Ga2S3 in Imm2 by r²SCAN => mean Bader charge (Ga) 1.32 e, mean Bader charge (S) -0.88 e
ScRhAl₂ in #63 by r²SCAN => mean Bader charge (Sc) 1.58 e, mean Bader charge (Rh) -3.70 e, mean Bader charge (Al) 1.06 e
CeB₂C₂ in #127 by r²SCAN => mean Bader charge (Ce) 1.67 e, mean Bader charge (B) 1.71 e, mean Bader charge (C) -2.54 e
Cu3Co3S8 in R-3m by r²SCAN => mean Bader charge (Cu) 0.65 e, mean Bader charge (Co) 0.81 e, mean Bader charge (S) -0.55 e
CaMg₂Au₂Al₂ in #166 by r²SCAN => mean Bader charge (Ca) 1.42 e, mean Bader charge (Mg) 1.53 e, mean Bader charge (Au) -3.38 e, mean Bader charge (Al) 1.13 e
Ti₄Mn₂Si₅ in #72 by r²SCAN => mean Bader charge (Ti) 1.23 e, mean Bader charge (Mn) 0.19 e, mean Bader charge (Si) -1.06 e
Y₃CuAu₂ in #164 by r²SCAN => mean Bader charge (Y) 1.67 e, mean Bader charge (Cu) -1.22 e, mean Bader charge (Au) -1.89 e
Ca2AlTaO6 in C2/m by r²SCAN => mean Bader charge (Ca) 1.61 e, mean Bader charge (Al) 2.60 e, mean Bader charge (Ta) 2.99 e, mean Bader charge (O) -1.47 e
FrZn2Br5 in P21/m by r²SCAN+rVV10 => mean Bader charge (Fr) 0.87 e, mean Bader charge (Zn) 1.01 e, mean Bader charge (Br) -0.58 e
FrBi₅S₈ in #12 by r²SCAN+rVV10 => mean Bader charge (Fr) 0.86 e, mean Bader charge (Bi) 1.36 e, mean Bader charge (S) -0.96 e
Rb2YbBr4 in I4/mmm by r²SCAN+rVV10 => mean Bader charge (Rb) 0.87 e, mean Bader charge (Yb) 1.52 e, mean Bader charge (Br) -0.82 e
Sc₅Cu₂Sb in #140 by r²SCAN => mean Bader charge (Sc) 1.34 e, mean Bader charge (Cu) -2.09 e, mean Bader charge (Sb) -2.25 e
La₂Cu₂O₅ in #12 by r²SCAN+U => mean Bader charge (La) 2.14 e, mean Bader charge (Cu) 1.04 e, mean Bader charge (O) -1.27 e
YbOsB₄ in #55 by r²SCAN => mean Bader charge (Yb) 1.55 e, mean Bader charge (Os) -0.01 e, mean Bader charge (B) -0.39 e
BaCa3Mg2 in P4/mmm by r²SCAN => mean Bader charge (Ba) 0.47 e, mean Bader charge (Ca) 0.84 e, mean Bader charge (Mg) -1.49 e
Y10Si3Sb3 in P-62m by r²SCAN => mean Bader charge (Y) 1.36 e, mean Bader charge (Si) -2.32 e, mean Bader charge (Sb) -2.09 e
Ca₂MnIr₃ in #166 by r²SCAN => mean Bader charge (Ca) 1.35 e, mean Bader charge (Mn) 0.62 e, mean Bader charge (Ir) -1.10 e
US₂Cl₂ in #12 by r²SCAN+rVV10 => mean Bader charge (U) 2.21 e, mean Bader charge (S) -0.46 e, mean Bader charge (Cl) -0.65 e
NiNb₄S₈ in #194 by r²SCAN => mean Bader charge (Ni) 0.81 e, mean Bader charge (Nb) 1.63 e, mean Bader charge (S) -0.91 e
NaLa(SeO₄)₂ in #2 by r²SCAN => mean Bader charge (Na) 0.92 e, mean Bader charge (La) 2.33 e, mean Bader charge (Se) 2.98 e, mean Bader charge (O) -1.15 e
FeCrO2F2 in Pmm2 by r²SCAN+U+rVV10 => mean Bader charge (Fe) 1.99 e, mean Bader charge (Cr) 1.94 e, mean Bader charge (O) -1.23 e, mean Bader charge (F) -0.73 e
Zr₂NiPt₉ in #123 by r²SCAN => mean Bader charge (Zr) 1.95 e, mean Bader charge (Ni) 0.61 e, mean Bader charge (Pt) -0.50 e
Au₄In₂Sn in #166 by r²SCAN => mean Bader charge (Au) -0.60 e, mean Bader charge (In) 0.81 e, mean Bader charge (Sn) 0.79 e
ordered Mg₀.₂₅Hg₀.₇₅Cl₂ in #166 by r²SCAN+rVV10 => mean Bader charge (Mg) 1.74 e, mean Bader charge (Hg) 0.95 e, mean Bader charge (Cl) -0.57 e